MoHf3N2 [Amm2, no. 38] | GGA-PBEsol | ΔEf: -1.17 eV atom⁻¹